Task: estimate the HSE result for the point defect F_C in 4H-SiC (C k-site, spin moment 1 μB at q = 0, 0 μB at q = -1, not the ground-state structure at q = -1 but a metastable one).
Answer: transition level above valence band (0/-1) 3.11 eV and transition level below conduction band (0/-1) 0.03 eV

Q: What does HSE give for the (B_Si + V_Si) complex in Si (total magnetic moment 0 μB for q = +1 and 1 μB for q = 0)?
A: The transition level above valence band (+1/0) is 0.24 eV and the transition level below conduction band (+1/0) is 0.90 eV.

Q: What does DD-r2SCAN give for the point defect Nb_Hf in monoclinic HfO₂ (total magnetic moment 0 μB for q = +1 and 1 μB for q = 0)?
A: The transition level above valence band (+1/0) is 4.12 eV and the transition level below conduction band (+1/0) is 2.46 eV.

Q: What does r2SCAN+rVV10 give for isolated silicon adatom on an unsupported 2H-MoS₂ monolayer (remark: the carrier is lower when delocalised; such values missed their lab check)?
A: The transition level above valence band (0/-1) is 2.22 eV, the transition level below conduction band (0/-1) is -0.45 eV and the transition level relative to the vacuum level (0/-1) is -3.94 eV.

Task: estimate the r2SCAN+rVV10 result for W on Se's site in free-standing monolayer WSe2 (2H) under 2% biaxial tension (remark: such values missed their lab check).
Answer: transition level above valence band (+2/+1) -0.50 eV, transition level below conduction band (+2/+1) 1.96 eV, transition level relative to the vacuum level (+2/+1) -5.94 eV, transition level above valence band (+1/0) 0.42 eV, transition level below conduction band (+1/0) 1.04 eV and transition level relative to the vacuum level (+1/0) -5.02 eV

Q: What does HSE give for interstitial H next to interstitial O in beta-Si3N4 (space group P63/m) (net spin 1 μB at charge -2 and 0 μB at charge -3, in a metastable form at charge -2) (remark: one charge is never the lowest (negative U); the pair isn't bound at some charges)?
A: The transition level above valence band (-2/-3) is 2.68 eV and the transition level below conduction band (-2/-3) is 3.09 eV.

Q: What does r2SCAN with HSE06 band edges give for the point defect W_Zr in polar orthorhombic ZrO₂ (remark: spin-orbit coupling matters here, and is left out; less sure for a partly filled d or f shell; the carriers may be the host's own; a charge may not be stable; the host's gap may be too narrow)?
A: The transition level above valence band (-3/-4) is 5.20 eV and the transition level below conduction band (-3/-4) is 0.30 eV.

Task: estimate the r2SCAN+rVV10 with HSE06 band edges result for the point defect C_W in 2H-WS₂ (space group P6₃/mmc, no. 194).
Answer: transition level above valence band (0/-1) 0.68 eV and transition level below conduction band (0/-1) 0.91 eV

Task: estimate the HSE result for the point defect Cu_Zr in ZrHfO₄ (space group P-1, no. 2) (chemically ordered alloy) (remark: less sure for a partly filled d or f shell; a charge may not be stable; the host's gap may be too narrow; this method missed its lab check).
Answer: transition level above valence band (+2/+1) 0.65 eV and transition level below conduction band (+2/+1) 4.79 eV